Simulation summary

At the HSE06 at r2SCAN's lattice level, a pair made of S replacing O and Zr replacing Si in alpha-quartz SiO2 (P3221) (C1 geometry, q = +3) shows a S–O bond length at the defect of 1.583 Å.